compound & system & functional & remark & result \\
\hline
a Si dangling bond (backed by two Si and one O) near the interface of Al2O3/SiO2 on Si(001) & 0.5 Å into the Si from interface 1, the upper (001) face of Si against SiO2, total charge 0, reaction: Si• + H2 → Si-H + H & r²SCAN+rVV10 + transition-state theory with a kT/h prefactor & one path at one site in one model; the released atom ends up bonded, not free; the same calculation in HSE06 missed its lab check & lg(k$_f$/s⁻¹), ZPE-corrected, at 125 °C 4.3; lg(k$_f$/s⁻¹), ZPE-corrected, at 400 °C 8.1; decadic logarithm of the ZPVE-corrected rate constant of the reverse reaction in s⁻¹ at 125 °C 5.4; decadic logarithm of the ZPVE-corrected rate constant of the reverse reaction in s⁻¹ at 400 °C 8.7 \\
oxygen vacancy near the a-HfO$_2$/a-SiO$_2$ interface (model 2) & 0.6 Å into the amorphous SiO2 from interface 1, total charge 0, reaction: the O vacancy + H2 → 2 H on its cations & r²SCAN + transition-state theory with a kT/h prefactor & one path at one site in one model; the bonds that change differ from those named; not checked against measurements & lg(k$_f$/s⁻¹), ZPE-corrected, at 125 °C -15.4; lg(k$_f$/s⁻¹), ZPE-corrected, at 400 °C -3.6; decadic logarithm of the ZPVE-corrected rate constant of the reverse reaction in s⁻¹ at 125 °C -18.9; decadic logarithm of the ZPVE-corrected rate constant of the reverse reaction in s⁻¹ at 400 °C -5.7 \\
Ge DB backed by three Ge atoms near the Ge(001)/GeO$_2$ interface & 1.5 Å into the Ge from interface 2, total charge 0, reaction: Ge• + HF → Ge-F + H & r²SCAN+rVV10 + transition-state theory with a kT/h prefactor & one path at one site in one model; the released atom ends up bonded, not free; not checked against measurements & lg(k$_f$/s⁻¹), ZPE-corrected, at 125 °C -4.5; lg(k$_f$/s⁻¹), ZPE-corrected, at 400 °C 2.8; decadic logarithm of the ZPVE-corrected rate constant of the reverse reaction in s⁻¹ at 125 °C 8.4; decadic logarithm of the ZPVE-corrected rate constant of the reverse reaction in s⁻¹ at 400 °C 10.5 \\
N DB with two Si back bonds near the Si$_3$N$_4$/Al$_{0.25}$Ga$_{0.75}$N interfaces on the polar faces & 4.8 Å into the amorphous Si3N4 from interface 2, the N face, (000-1), of Al0.25Ga0.75N against Si3N4, total charge 0, reaction: N-H + H′2 → N-H′ + HH′ & r²SCAN+rVV10 + transition-state theory with a kT/h prefactor & one path at one site in one model; more than one step, with one saddle converged; HSE06 and r2SCAN have different tops; not checked against measurements & lg(k$_f$/s⁻¹), ZPE-corrected, at 125 °C -6.9; lg(k$_f$/s⁻¹), ZPE-corrected, at 400 °C 1.4; decadic logarithm of the ZPVE-corrected rate constant of the reverse reaction in s⁻¹ at 125 °C -6.9; decadic logarithm of the ZPVE-corrected rate constant of the reverse reaction in s⁻¹ at 400 °C 1.4 \\
oxygen vacancy (V_O) in the vicinity of the SiO$_2$/Si(110) interface & 5.0 Å into the amorphous SiO2 from interface 1, total charge 0, reaction: Si-Si + H2 → Si-H + H-Si & RPBE + transition-state theory with a kT/h prefactor & one path at one site in one model; not checked against measurements & lg(k$_f$/s⁻¹), ZPE-corrected, at 125 °C -12.7; lg(k$_f$/s⁻¹), ZPE-corrected, at 400 °C -2.0; decadic logarithm of the ZPVE-corrected rate constant of the reverse reaction in s⁻¹ at 125 °C -15.1; decadic logarithm of the ZPVE-corrected rate constant of the reverse reaction in s⁻¹ at 400 °C -3.4 \\
HfO$_2$/GaN(0001) interface with a nearby nitrogen vacancy & 6.2 Å into the GaN from interface 2, the N face, (000-1), of GaN against HfO2, total charge +2, reaction: H in the N vacancy → the vacancy + H on a nearby anion & HISS + transition-state theory with a kT/h prefactor & one path at one site in one model; an end point may not be fully relaxed; a higher saddle may be missing; not checked against measurements & lg(k$_f$/s⁻¹), ZPE-corrected, at 125 °C -18.7; lg(k$_f$/s⁻¹), ZPE-corrected, at 400 °C -5.5 \\
Si dangling bond back-bonded to three O atoms near the interface of SiO$_2$ on Si$_{0.5}$Ge$_{0.5}$(001) strained to Si & 3.6 Å into the amorphous SiO2 from interface 2, total charge 0, reaction: Si-H + HF → Si-F + H2 & HSE06 + transition-state theory with a kT/h prefactor & one path at one site in one model; the reactants have a lower arrangement; not checked against measurements & lg(k$_f$/s⁻¹), ZPE-corrected, at 125 °C -0.4; lg(k$_f$/s⁻¹), ZPE-corrected, at 400 °C 5.3 \\
oxygen vacancy (V_O) in the vicinity of the Si$_4$O$_5$N$_2$/Si(001) interface & 1.9 Å into the amorphous Si4O5N2 from interface 1, total charge 0, reaction: Si-Si + HF → Si-F + H-Si & RPBE + transition-state theory with a kT/h prefactor & one path at one site in one model; not checked against measurements & lg(k$_f$/s⁻¹), ZPE-corrected, at 125 °C 7.1; lg(k$_f$/s⁻¹), ZPE-corrected, at 400 °C 9.7; decadic logarithm of the ZPVE-corrected rate constant of the reverse reaction in s⁻¹ at 125 °C -11.6; decadic logarithm of the ZPVE-corrected rate constant of the reverse reaction in s⁻¹ at 400 °C -1.4 \\
Si DB backed by three Si atoms near the Si(001)/Al$_2$O$_3$ interface & 0.9 Å into the Si from interface 1, the upper (001) face of Si against Al2O3, total charge -1, reaction: Si-H + H in a bond of the channel → bare Si + H2 & HSE06 + transition-state theory with a kT/h prefactor & one path at one site in one model; the bonds that change differ from those named; this method missed its lab check & lg(k$_f$/s⁻¹), ZPE-corrected, at 125 °C -11.7; lg(k$_f$/s⁻¹), ZPE-corrected, at 400 °C -1.4 \\
Ge DB backed by three Ge atoms near the Ge(001)/Al$_2$O$_3$ interface & 0.7 Å into the Ge from interface 1, the upper (001) face of Ge against Al2O3, total charge 0, reaction: Ge• + NH3 → Ge-NH2 + H & r²SCAN+rVV10 + transition-state theory with a kT/h prefactor & one path at one site in one model; the bonds that change differ from those named; the released atom ends up bonded, not free; a carrier stays in the bands, so the reacting atoms have another charge; not checked against measurements & lg(k$_f$/s⁻¹), ZPE-corrected, at 125 °C -2.8; lg(k$_f$/s⁻¹), ZPE-corrected, at 400 °C 3.9; decadic logarithm of the ZPVE-corrected rate constant of the reverse reaction in s⁻¹ at 125 °C -8.1; decadic logarithm of the ZPVE-corrected rate constant of the reverse reaction in s⁻¹ at 400 °C 0.7 \\
•Si≡C3 defect near the SiO$_2$/4H-SiC(1$\bar{1}$00) interface & 0.2 Å into the 4H-SiC from interface 1, total charge 0, reaction: Si• + HF → Si-F + H & r²SCAN+rVV10 + transition-state theory with a kT/h prefactor & one path at one site in one model; the released atom ends up bonded, not free; a higher saddle may be missing; not checked against measurements & lg(k$_f$/s⁻¹), ZPE-corrected, at 125 °C 2.3; lg(k$_f$/s⁻¹), ZPE-corrected, at 400 °C 6.9 \\
O dangling bond (backed by two Hf) near the interface of amorphous HfO$_2$ on monolayer WSe$_2$ & 1.2 Å into the amorphous HfO2 from interface 2, total charge 0, reaction: O-H + H′2 → O-H′ + HH′ & RPBE + transition-state theory with a kT/h prefactor & one path at one site in one model; an end point may not be fully relaxed; more than one step, with one saddle converged; not checked against measurements & lg(k$_f$/s⁻¹), ZPE-corrected, at 125 °C 1.5; lg(k$_f$/s⁻¹), ZPE-corrected, at 400 °C 6.4; decadic logarithm of the ZPVE-corrected rate constant of the reverse reaction in s⁻¹ at 125 °C 1.5; decadic logarithm of the ZPVE-corrected rate constant of the reverse reaction in s⁻¹ at 400 °C 6.4 \\
intact Si-Si bond near the interface of SiO$_2$ atop strain-relaxed Si$_{0.25}$Ge$_{0.75}$(001) & 0.7 Å into the Si0.25Ge0.75 from interface 2, total charge 0, reaction: Si-Si + H2O → Si-OH + H-Si & HISS + transition-state theory with a kT/h prefactor & one path at one site in one model; the bonds that change differ from those named; the reactants have a lower arrangement; not checked against measurements & lg(k$_f$/s⁻¹), ZPE-corrected, at 125 °C -11.3; lg(k$_f$/s⁻¹), ZPE-corrected, at 400 °C -1.2 \\
a Ga dangling bond (backed by three As) near the interface of Al2O3 on In0.5Ga0.5As(110) & 1.2 Å into the In0.5Ga0.5As from interface 1, the upper (110) face of In0.5Ga0.5As against Al2O3, total charge 0, reaction: Ga• + H2O → Ga-OH + H & HSE06 + transition-state theory with a kT/h prefactor & one path at one site in one model; the released atom ends up bonded, not free; a carrier stays in the bands, so the reacting atoms have another charge; not checked against measurements & lg(k$_f$/s⁻¹), ZPE-corrected, at 125 °C 11.0; lg(k$_f$/s⁻¹), ZPE-corrected, at 400 °C 12.0; decadic logarithm of the ZPVE-corrected rate constant of the reverse reaction in s⁻¹ at 125 °C -0.1; decadic logarithm of the ZPVE-corrected rate constant of the reverse reaction in s⁻¹ at 400 °C 5.5 \\
O vacancy in the interfacial region of orthorhombic Hf$_{0.5}$Zr$_{0.5}$O$_2$(100) on amorphous SiO$_2$ & 5.9 Å into the orthorhombic Hf0.5Zr0.5O2 from interface 1, total charge +2, reaction: H in the O vacancy + H on a nearby anion → the vacancy + H2 & HISS + transition-state theory with a kT/h prefactor & one path at one site in one model; the reactants have a lower arrangement; not checked against measurements & lg(k$_f$/s⁻¹), ZPE-corrected, at 125 °C 0.8; lg(k$_f$/s⁻¹), ZPE-corrected, at 400 °C 6.0 \\
intact Ga–O bond close to the Al$_2$O$_3$/GaN(0001) interface & 0.1 Å into the amorphous Al2O3 from interface 1, the Ga face, (0001), of GaN against Al2O3, total charge 0, reaction: among the atoms of Ga-O + HF, a step that breaks Ga-O, Al-F, O-H and Al-F and forms Ga-F, O-H, O-Al and O-Al & RPBE + transition-state theory with a kT/h prefactor & one path at one site in one model; a more direct path may be much lower; not checked against measurements & lg(k$_f$/s⁻¹), ZPE-corrected, at 125 °C -10.3; lg(k$_f$/s⁻¹), ZPE-corrected, at 400 °C -0.6; decadic logarithm of the ZPVE-corrected rate constant of the reverse reaction in s⁻¹ at 125 °C 7.7; decadic logarithm of the ZPVE-corrected rate constant of the reverse reaction in s⁻¹ at 400 °C 10.0 \\
an O vacancy near the interface of HfO2/SiO2 on Si(001) (model 2) & 0.5 Å into the amorphous SiO2 from interface 1, the upper (001) face of Si against SiO2, total charge 0, reaction: Si-Si + H2O → Si-OH + H-Si & HISS + transition-state theory with a kT/h prefactor & one path at one site in one model; the bonds that change differ from those named; not checked against measurements & lg(k$_f$/s⁻¹), ZPE-corrected, at 125 °C -19.7; lg(k$_f$/s⁻¹), ZPE-corrected, at 400 °C -6.1; decadic logarithm of the ZPVE-corrected rate constant of the reverse reaction in s⁻¹ at 125 °C -19.9; decadic logarithm of the ZPVE-corrected rate constant of the reverse reaction in s⁻¹ at 400 °C -6.2 \\
an O vacancy near the interface of amorphous HfO2 on amorphous In3GaZn2O8 & 2.0 Å into the amorphous In3GaZn2O8 from interface 2, total charge 0, reaction: the O vacancy + H2 → 2 H on its cations & HSE06 + transition-state theory with a kT/h prefactor & one path at one site in one model; only one step of a longer route, starting from an intermediate; not checked against measurements & lg(k$_f$/s⁻¹), ZPE-corrected, at 125 °C 6.5; lg(k$_f$/s⁻¹), ZPE-corrected, at 400 °C 9.4; decadic logarithm of the ZPVE-corrected rate constant of the reverse reaction in s⁻¹ at 125 °C 3.7; decadic logarithm of the ZPVE-corrected rate constant of the reverse reaction in s⁻¹ at 400 °C 7.7 \\
near-interface Ga dangling bond with three N back-bonds at SiO$_2$ on both polar faces of GaN & 0.7 Å into the GaN from interface 1, the Ga face, (0001), of GaN against SiO2, total charge 0, reaction: among the atoms of Ga-H + H2O, a step that breaks Ga-H and O-H and forms Ga-O, Ga-H and H-H & r²SCAN+rVV10 + transition-state theory with a kT/h prefactor & one path at one site in one model; a more direct path may be much lower; not checked against measurements & lg(k$_f$/s⁻¹), ZPE-corrected, at 125 °C 1.7; lg(k$_f$/s⁻¹), ZPE-corrected, at 400 °C 6.5 \\
an O vacancy near the interface of amorphous SiO2 on β-Ga2O3(-201) & 1.7 Å into the β-Ga2O3 from interface 1, total charge +2, reaction: H in the O vacancy + H on a nearby anion → the vacancy + H2 & HISS + transition-state theory with a kT/h prefactor & one path at one site in one model; the reactants have a lower arrangement; not checked against measurements & lg(k$_f$/s⁻¹), ZPE-corrected, at 125 °C 0.3; lg(k$_f$/s⁻¹), ZPE-corrected, at 400 °C 5.7 \\
germanium dangling bond with two Si back-bonds and one Ge back-bond near the SiO$_2$/Si$_{0.75}$Ge$_{0.25}$(001) interface, Si$_{0.75}$Ge$_{0.25}$ relaxed & 1.4 Å into the Si0.75Ge0.25 from interface 1, total charge 0, reaction: Ge• + HF → Ge-F + H & RPBE + transition-state theory with a kT/h prefactor & one path at one site in one model; the released atom ends up bonded, not free; not checked against measurements & lg(k$_f$/s⁻¹), ZPE-corrected, at 125 °C -2.5; lg(k$_f$/s⁻¹), ZPE-corrected, at 400 °C 4.0; decadic logarithm of the ZPVE-corrected rate constant of the reverse reaction in s⁻¹ at 125 °C 3.8; decadic logarithm of the ZPVE-corrected rate constant of the reverse reaction in s⁻¹ at 400 °C 7.7 \\
missing O atom near the interface of amorphous Al$_2$O$_3$ with amorphous SiO$_2$ & 6.1 Å into the amorphous SiO2 from interface 1, total charge +1, reaction: among the atoms of Si-H-Si, a step that breaks Si-H and forms O-H & r²SCAN + transition-state theory with a kT/h prefactor & one path at one site in one model; a more direct path may be much lower; may include a change elsewhere in the stack; more than one step, with one saddle converged; not checked against measurements & lg(k$_f$/s⁻¹), ZPE-corrected, at 125 °C -26.3; lg(k$_f$/s⁻¹), ZPE-corrected, at 400 °C -10.0; decadic logarithm of the ZPVE-corrected rate constant of the reverse reaction in s⁻¹ at 125 °C 2.3; decadic logarithm of the ZPVE-corrected rate constant of the reverse reaction in s⁻¹ at 400 °C 6.9 \\
an N dangling bond (backed by two Ga and one Al) near the interface of SiO2 on the polar faces of Al0.25Ga0.75N & 0.8 Å into the Al0.25Ga0.75N from interface 2, the N face, (000-1), of Al0.25Ga0.75N against SiO2, total charge 0, reaction: N-H + H′2 → N-H′ + HH′ & HSE06 + transition-state theory with a kT/h prefactor & one path at one site in one model; not checked against measurements & lg(k$_f$/s⁻¹), ZPE-corrected, at 125 °C -15.5; lg(k$_f$/s⁻¹), ZPE-corrected, at 400 °C -3.7; decadic logarithm of the ZPVE-corrected rate constant of the reverse reaction in s⁻¹ at 125 °C -15.5; decadic logarithm of the ZPVE-corrected rate constant of the reverse reaction in s⁻¹ at 400 °C -3.7 \\
intact Al–O bond close to the Al$_2$SiO$_5$/GaN(0001) interface & 1.1 Å into the amorphous Al2SiO5 from interface 2, the N face, (000-1), of GaN against Al2SiO5, total charge 0, reaction: Al-O + H2 → Al-H + H-O & HISS + transition-state theory with a kT/h prefactor & one path at one site in one model; the bonds that change differ from those named; not checked against measurements & lg(k$_f$/s⁻¹), ZPE-corrected, at 125 °C -4.6; lg(k$_f$/s⁻¹), ZPE-corrected, at 400 °C 2.8 \\